Computed values

1. the reaction H2* + Cl* → HCl* + H* on Rh(111) precovered with 4.0 Cl per nm², 1.01 nm² cell: rev-vdW-DF2 (remark: this method missed its lab check on clean surfaces' barriers; a stray imaginary mode, so a lower structure may lie near; DFT didn't follow the whole path; the top lies below the separated reactants or products) activation energy Ea (reference: reactants adsorbed separately) 0.46 eV
2. the reaction CH2C(C)CH* + O* → CH2C(C)C* + OH* on Ru(10-15): rev-vdW-DF2 (remark: this method missed its lab check) activation energy Ea (reference: reactants adsorbed separately) 1.54 eV
3. the reaction Al(CH3)3I* + MoO2I* → Al(CH3)2I* + MoO2(CH3)I* on Mo(321): RPBE//rev-vdW-DF2 (remark: only an estimate, as no saddle converged; further bonds break past the saddle) activation energy Ea (reference: reactants adsorbed separately) 1.54 eV
4. *HCOOH + *F → *HCOO + *HF on Ir(111): RPBE//rev-vdW-DF2 (remark: a lower minimum lies just before the saddle; the top lies below the separated reactants or products) activation energy Ea (reference: reactants adsorbed separately) -0.06 eV